First-principles data

According to DFT (r2SCAN), InF2 [C2/c, monoclinic] has a static permittivity of 15.2.